- rhombohedral bismuth indium selenide (BiInSe2) (space group No. 160), at T = 300 K: r²SCAN+rVV10 phononic part of the thermal conductivity for heat flow along the crystallographic a axis 1.2 W/m-K, lattice thermal conductivity along [010] 1.2 W/m-K, κ_ph ∥ c 0.50 W/m-K
- perovskite GdTiO3: PBEsol+U (remark: without LO-TO splitting) highest phonon wavenumber at q = 0 (without LO–TO splitting) 651 cm⁻¹
- trigonal cesium copper oxide (CsCu3O2) (space group No. 164): r2SCAN Cs root mean square displacement (1D RMSD) at 0 K 0.054 Å, Cu root mean square displacement (1D RMSD) at 0 K 0.051 Å, O root mean square displacement (1D RMSD) at 0 K 0.063 Å
- monoclinic CrCl3: r²SCAN+U+rVV10 minimum Cr–Cl interatomic distance 2.35 Å
- monoclinic magnesium zinc oxide (MgZn2O3) (space group No. 9), at T = 300 K: r2SCAN frequency at 50% cumulative lattice thermal conductivity 68 cm⁻¹, frequency at 90% cumulative lattice thermal conductivity 122 cm⁻¹
- tetragonal holmium palladium germanide (HoPd2Ge2) (space group No. 139): r2SCAN phonon cutoff energy 35 meV
- trigonal lithium indium molybdenum oxide (LiInMo3O8) (space group No. 156), at T = 600 K: r²SCAN+U 3rd-order/2nd-order force ratio in percent for thermal displacements with classical statistics 18, four-phonon scattering as a percentage of all scattering of heat-carrying phonons 5, wave-like tunneling share of κ_L in percent 6
- monoclinic potassium magnesium zirconium selenide (K2MgZr2Se6) (space group No. 12), at T = 300 K: r²SCAN+rVV10 frequency at 50% cumulative lattice thermal conductivity 41 cm⁻¹, frequency at 90% cumulative lattice thermal conductivity 124 cm⁻¹
- orthorhombic CaMnOS (space group No. 36): r2SCAN Ca root mean square displacement (1D RMSD) at 298 K 0.095 Å, Mn root mean square displacement (1D RMSD) at 298 K 0.103 Å, O root mean square displacement (1D RMSD) at 298 K 0.097 Å, S root mean square displacement (1D RMSD) at 298 K 0.096 Å
- cubic silver indium titanium selenide (Ag3InTiSe4) (space group No. 215): HSE06 ε_∞ 6.88, real part of the refractive index 2.62, double refraction 0.000, sub-gap reflectivity R 0.201, electronic contribution to the polarizability 39.3 Å³ per formula unit
- monoclinic AgZrO(AsO4) (space group No. 15): r2SCAN (remark: has imaginary modes) ε_∞ 3.87, lattice contribution to the permittivity ε_latt 15.8, real part of the refractive index 1.97, double refraction 0.130, sub-gap reflectivity R 0.106, electronic contribution to the polarizability 13.1 Å³ per formula unit
- 1T-PtS2: r²SCAN+rVV10 Pt root mean square displacement (1D RMSD) at 298 K 0.081 Å, S root mean square displacement (1D RMSD) at 298 K 0.090 Å
- CuSc5Te8 (space group F-43m): r²SCAN+rVV10 and r²SCAN highest longitudinal piezoelectric constant e 0.01 C/m2, piezoelectric coefficient d_33 maximized over crystal orientation 0.2 pC/N, maximum shear piezoelectric coefficient d 0.3 pC/N, magnitude of the hydrostatic piezoelectric coefficient d_h 0.0 pC/N, maximum longitudinal piezoelectric voltage coefficient 1.4 mV m/N, highest thickness coupling coefficient k_t² 0.0 %
- cubic cadmium zinc sulfide (CdZn3S4) (space group No. 215): r2SCAN ε_∞ 5.46, lattice contribution to the permittivity ε_latt 3.33, real part of the refractive index 2.34, double refraction 0.000, sub-gap reflectivity R 0.161, electronic contribution to the polarizability 23.9 Å³ per formula unit
- orthorhombic titanium boride (Ti3B4) (space group No. 71): r2SCAN average self-force constant of Ti 266 N/m, average self-force constant of B 256 N/m
- trigonal Li2SrSiO4 (space group No. 152), at T = 600 K: r2SCAN phononic part of the thermal conductivity for heat flow along the crystallographic a axis 2.2 W/m-K, lattice thermal conductivity along [010] 2.2 W/m-K, κ_ph ∥ c 2.2 W/m-K